DFT results

Crystal & Symmetry & System & Functional & Conduction band minimum below the vacuum level [eV] \\
\hline
(0 0 1)-oriented double perovskite Sr$_{2}$NiWO$_{6}$ surface & I4/m, #87 & NiWO$_{4}$ termination above Sr$_{2}$O$_{2}$, from the bulk band edges & r2SCAN+U & 2.9 \\
(1 0 0)-oriented HgCd$_{3}$Te$_{4}$ surface & P$\bar{4}$m2, #115 & Cd$_{2}$Te$_{2}$ termination above HgCdTe$_{2}$, from the bulk band edges & r2SCAN+rVV10 & 4.7 \\